DFT results

1T-TiSSe, ultrathin sheet, 3-layer by r2SCAN (remark: doubtful) => work function 5.59 eV
orthorhombic AlGaNiRu (space group Pmmm), tin replacing aluminum, doped with 12.5% tin by HSE06 => density of states within about 0.4 eV of the Fermi level 0.229 states/eV per atom
BiSb2GaSe6, neutral antimony vacancy (5-fold site) in a sheet, cell size N_atoms = 20 by GAM (remark: doubtful) => ionization energy 5.29 eV
tetragonal Al4CoGd2Ge2 (space group I4/mmm), (100) facet, 4.1-Å-thick slab by HSE06 => work function 3.53 eV
Au, substitutional hafnium atom, substitution level 1/27 by PBEsol => density of states within about 0.4 eV of the Fermi level 0.361 states/eV per atom
monoclinic ReNb3Se8 (space group Cm), ultrathin sheet, 1 ML by mBEEF => calculated smallest direct gap 0.501 eV
tetragonal CoRhSrSi2 (space group I-4m2), tin replacing silicon, substitution level 1/10 by rVV10 (remark: doubtful: it includes the strain energy of another functional's geometry) => substitution energy 0.92 eV
monoclinic ordered NaSbSe1.5S0.5 (space group Pm) by PET-OMat-S (machine-learned potential) => formation energy -0.64 eV per atom